Computed values

According to PBE, a neutral aluminum-on-indium antisite (AlIn) (site 3 of 3) in In₃Al₂AsSb₄ [Cm, no. 8] (30 atoms per supercell) has an average outward displacement of the defect's nearest neighbors of -0.131 angstrom and a greatest distance moved by any host atom of 0.143 angstrom.